the TiN (001)–ZnO (112̄0) interface was studied in r2SCAN+rVV10, where its interfacial spacing d equals 2.03 Å. Within r2SCAN, ZrW₂/GaN (0001̄) is found to have an interfacial energy σ of -0.21 J/m^2. Within r2SCAN, LaRh₂/AlN (0001) is found to have an interfacial energy σ of 1.74 J/m^2. a film of hexagonal YSi₂ (101̄1) on hexagonal Er (0001) was studied in r2SCAN+rVV10, where its ideal work of separation (W_sep) equals 2.40 J/m^2, its shortest nearest-neighbour distance across the interface equals 2.81 Å and its junction contact potential equals 0.72 eV. Within r2SCAN+rVV10, Im-3m Ta(100) on Pnnm CuSe2(010) is found to have an ideal work of separation (W_sep) of 4.77 J/m^2, a shortest nearest-neighbour distance across the interface of 2.61 Å and a junction contact potential of -1.41 eV. Within r2SCAN, a crystalline Hf₃TaC₄ gate on Al₂O₃, with 2 interfacial O atoms per nm² (remark: a learned potential made the glass) is found to have a work function of the metal surface exposed by separating the interface of 5.385 eV and a W_sep (unrelaxed) of 3.149 J/m^2. Re₃B/O-terminated diamond (100) was studied in r2SCAN, where its interfacial energy σ equals 0.27 J/m^2. Within r2SCAN+rVV10, a film of cubic RuAl (110) on monoclinic ZrS₃ (001) is found to have a shortest nearest-neighbour distance across the interface of 2.32 Å and an interface dipole of -0.19 eV. Ta/Ge (110) was studied in r2SCAN, where its interfacial energy σ equals 0.95 J/m^2. Within r2SCAN+rVV10, a film of tetragonal ZnSnSb₂ (100) on tetragonal AlGaAs₂ (001) [zincblende (100)] is found to have an ideal work of separation (W_sep) of 0.68 J/m^2, a shortest nearest-neighbour distance across the interface of 2.49 Å and an interface dipole of 0.35 eV. LaGe/InAlP₂ (110) was studied in r2SCAN, where its interfacial energy σ equals -0.18 J/m^2. Within r2SCAN+rVV10 with HSE06 band edges, a tetragonal InGaAs₂ (100) [zincblende (110)]/cubic InAs (110) junction (remark: not checked against measurements) is found to have a ΔE_v (InGaAs₂ relative to InAs) of 0.06 eV and a ΔE_c (InGaAs₂ relative to InAs) of 0.33 eV.